compound & symmetry & case & theory & result \\
\hline
Cu$_2$AgNi & P2/m & - & PBEsol+SOC & density of states within about 0.2 eV of the Fermi level 0.520 states/eV per atom \\
RhCoW$_2$ & P1 & P1 configuration, 67% heteroatomic pairs & PET-OMat-S (machine-learned potential) & volume 14.1 Å³/atom \\
Pt$_2$FeMn$_3$ & P4/mmm & - & PBEsol+DMFT & largest lasting moment of a d shell in the paramagnet 3.844 μB; largest instantaneous moment of a d shell 3.960 μB \\
RbAgC2 & P4/mmm & - & CAM-B3LYP & volume 27.9 Å³/atom \\